Calculated properties

* gas-phase protolysis IrCp(CO)2 + HI → IrI(CO)2 + CpH: ωB97M-V//ωB97X-D3(BJ) Eckart tunneling factor at the highest transition state (100 °C) 2.4, Eckart tunneling factor at the highest transition state (200 °C) 1.7, Eckart tunneling factor at the highest transition state (300 °C) 1.4, Eckart tunneling factor at the highest transition state (400 °C) 1.3
* NbCl5 + SiH2Cl2 → Nb(SiHCl2)Cl4 + HCl (silylation, gas phase): ωB97M-V//ωB97X-D3(BJ) Eckart tunneling factor at the highest transition state (100 °C) 1.1, Eckart tunneling factor at the highest transition state (200 °C) 1, Eckart tunneling factor at the highest transition state (300 °C) 1, Eckart tunneling factor at the highest transition state (400 °C) 1